First-principles data

compound  space group  case  theory  surface formation energy [J m-2]
tetragonal intermetallic TiVZn4  P4/mmm  (101) surface, 10.6 Å slab  PBEsol  1.92